Computed values

PBE run on HfZrSiGeO8 in I-4, No. 82, under +2.25% shear between [110] and [001] finished: E_strained − E_unstrained = 1.133 meV/atom, stress in shear = 1.540 GPa